Computed values

## Ag3WO3F3 (R3)
r2SCAN meta-GGA results
volume: 14.0 A^3/atom